Computed values

crystal & space group & functional & result \\
\hline
orthorhombic Cu5Rh5La2 & No. 47 & r2SCAN & Cu 3d orbital occupancy per atom 9.7; centroid of the occupied Cu 3d PDOS (E_F = 0) -2.99 eV \\
tetragonal Ga5Zn8Ag & No. 82 & r2SCAN & Ga 4p orbital occupancy per atom 2.9; centroid of the occupied Ga 4p PDOS (E_F = 0) -3.40 eV \\
monoclinic FeMnLaCaO6 & No. 7 & r2SCAN+U & Fe 3d orbital occupancy per atom 5.6; DOS-weighted average of E − E_VBM over occupied Fe 3d states -5.90 eV; O 2p orbital occupancy per atom 5.0; DOS-weighted average of E − E_VBM over occupied O 2p states -2.61 eV \\
triclinic C17H11Cl2CuN3 & No. 2 & r2SCAN+rVV10 & H 1s orbital occupancy per atom 0.7; DOS-weighted average of E − E_VBM over occupied H 1s states -6.24 eV; Cl 3p orbital occupancy per atom 5.7; DOS-weighted average of E − E_VBM over occupied Cl 3p states -1.32 eV \\
monoclinic Al4Pd2La3 & No. 12 & r2SCAN & Al 3p orbital occupancy per atom 2.0; centroid of the occupied Al 3p PDOS (E_F = 0) -2.08 eV \\
triclinic BiGa2Au10 & No. 2 & r2SCAN & Bi 6s orbital occupancy per atom 1.9; centroid of the occupied Bi 6s PDOS (E_F = 0) -10.90 eV; Bi 6p orbital occupancy per atom 3.1; centroid of the occupied Bi 6p PDOS (E_F = 0) -3.17 eV \\
orthorhombic Nb5Ti5Ge6 & No. 38 & r2SCAN & Ge 4p orbital occupancy per atom 3.0; centroid of the occupied Ge 4p PDOS (E_F = 0) -3.37 eV \\
hexagonal GaZnRh3Ca & No. 187 & r2SCAN & Rh 4d orbital occupancy per atom 8.6; centroid of the occupied Rh 4d PDOS (E_F = 0) -2.04 eV; Zn 3d orbital occupancy per atom 9.9; centroid of the occupied Zn 3d PDOS (E_F = 0) -7.07 eV; Ga 4s orbital occupancy per atom 1.3; centroid of the occupied Ga 4s PDOS (E_F = 0) -6.85 eV \\